Calculated properties

HSE06 gives the (101) surface of BaRh2B2 [I4/mmm] (7.3 Å film) a work function of 3.80 eV.